{"formula": "Ti2SnO6", "sg": "P-31m", "xc": "DFT-r2SCAN", "calculated direct gap E_g,dir [eV]": 2.863}
{"formula": "Ga2AlB2As5", "sg": "R3m", "xc": "r2SCAN0+SOC", "calculated direct gap E_g,dir [eV]": 1.637}